clean Si-Co-Si trilayer-terminated CoSi2(111) with adsorbed H2S, non-dissociative adsorption, θ = 0.91 nm⁻² / RPBE (remark: at best metastable, as a reacted form is lower in r2SCAN+rVV10) / shortest S_ads–Co_surf bond distance 2.28 Å
BuSH adsorbed on bare Co(0001), non-dissociative adsorption, θ = 1.19 nm⁻² / r2SCAN+rVV10 (remark: at best metastable, as a reacted form is lower in r2SCAN+rVV10) / shortest S_ads–Co_surf bond distance 2.19 Å / largest change in d(S–C) from the free to the adsorbed molecule 0.030 Å / largest change in d(S–H) from the free to the adsorbed molecule 0.015 Å